DFT results

When the etch step *AlH + *H → AlH2(g) (the Al is an adatom, and takes H from the terrace) on (111) surface of aluminum carrying 8.2 H per nm² on the terrace (1.10 nm² surface cell) is calculated with r²SCAN+rVV10, the Al-H separation at the saddle point (bond formed in the reaction) is 2.39 Å, the length of the shortest of 3 scissile Al-H bonds in the transition-state geometry is 1.75 Å, the length of the longest of 3 scissile Al-H bonds in the transition-state geometry is 3.05 Å and the lower bound on the imaginary-mode wavenumber of the transition state is 718 1/cm.